First-principles data

Formula  Symmetry  Theory  Result
ScRuSb  F-43m  linear response in PBEsol  electron-phonon coupling λ 1.05
cadmium silicon diarsenide (CdSiAs$_{2}$)  Pna2$_{1}$  r2SCAN+rVV10  density-of-states mass of the electrons 0.09 mₑ; electron mass in the lightest direction 0.09 mₑ; electron mass in the heaviest direction 0.11 mₑ; electrons' distance to the next band at their edge 0.29 eV; density-of-states mass of the holes 0.56 mₑ; hole mass in the lightest direction 0.16 mₑ
ferruccite (sodium borofluoride)  -  DFT-r2SCAN  theoretical least direct gap 9.38 eV
potassium bismuth double tungstate (KBiW$_{2}$O$_{8}$)  C2  DFT-r2SCAN  volume 14 Å³ per atom
CaIn$_{4}$Sn$_{3}$  P4/mmm  DFT-PBE  density 6.46 g/cm³; energy above competing phases 49 meV/atom; cohesive energy 2.73 eV/atom; states at Fermi level 0.54 per eV per atom
Na$_{3}$Ti$_{2}$TcO$_{9}$  P2$_{1}$/c  DFT-r2SCAN  net magnetic moment 0.0 μB per atom
BaMgSe$_{2}$  Cmc2$_{1}$  r2SCAN+rVV10  static dielectric constant 10
Ga$_{4}$SiS$_{4}$  Pa$\bar{3}$  r2SCAN, of the electrons alone, at long wavelengths  birefringence 0.000; refractive index 2.707